PET-OMat-S (machine-learned potential) gives VSi₅C₆ [P-4m2] a volume per atom of 10.7 Å^3/atom.
PBE gives ZrMoO₄ [P2₁] an electronic DOS in a window of about ±0.4 eV centered on the Fermi energy of 0.415 states/eV per atom.
rVV10+SOC gives Mg3Hg2ZnTe6 [P3m1] a volume per atom of 34.4 Å^3/atom.
PBE predicts that Cu₄SSe [Amm2] has a lowest zone-centre optic mode frequency (negative when imaginary) of 52.34 1/cm.
GLLB-SC predicts that ScGaAl2N4 [P3m1] (-1.5% biaxial strain in the (0001) plane) has a calculated VBM–CBM gap of 4.98 eV.
EAM (force field) predicts that WMoAl₁₀ [P312] (+2% isotropic strain within the (10-10) plane) has a volume per atom of 17.4 Å^3/atom.
GW (G₀W₀@PBEsol) predicts that InAgSi₂O₆ [I-42m] (pressurized to 12 GPa) has a calculated VBM–CBM gap of 1.92 eV.
EAM (force field) predicts that FeNi₂ [Fmmm] has a volume per atom of 10.5 Å^3/atom.
AM05 predicts that Fe [Fm-3m] has an electronic DOS in a window of about ±0.2 eV centered on the Fermi energy of 1.632 states/eV per atom, a mean Fermi speed of 3.773 10⁵ m/s, a spin polarisation in the vicinity of the Fermi level of -6.78 %, a Hill-averaged shear modulus GH of 190.5 GPa, a Hill-averaged Young's modulus of 476.1 GPa and a single-crystal elastic constant C11 of 468.3 GPa. Experiment gives Fe (Im-3m) a Young's modulus of 197 GPa (refined iron). Experiment gives Fe (bcc, Im-3m) a shear modulus of 83 GPa.
BLYP predicts that IrBiS [Pmn2₁] (remark: doubtful: it includes the strain energy of another functional's geometry) has a heat of formation of -0.02 eV atom⁻¹.
PBEsol predicts that CdMg₃Sn₂O₈ [Imm2] has a calculated minimum vertical band gap of 2.045 eV.
PBEsol predicts that Si₂GeO₆ [C222] (+2.4% isotropic strain within the (100) plane) (remark: doubtful) has a harmonic average of the effective mass of holes over crystal directions of 2.619 m₀ and an energy difference ΔE with respect to the unstrained lattice of 8.286 meV per atom.
PBEsol predicts that HfZrO₄ [P-4m2] ((100) plane strained biaxially by +3%, remaining dimensions unchanged) has an energy difference ΔE with respect to the unstrained lattice of 22.72 meV per atom and a ⟨σ∥⟩ (tension positive) of 9.982 GPa.
PBEsol predicts that Cs₄HgNi₃F₁₂ [R-3m] has a calculated VBM–CBM gap of 0.67 eV.
SCAN predicts that TaVTe₈ [P422] has a magnetization M of 0.10 Bohr magnetons per atom.
PET-MAD-S 1.6+D3(BJ) (machine-learned potential) predicts that Zn₅Hg₂SeTe₆ [Imm2] has a volume per atom of 28.8 Å^3/atom.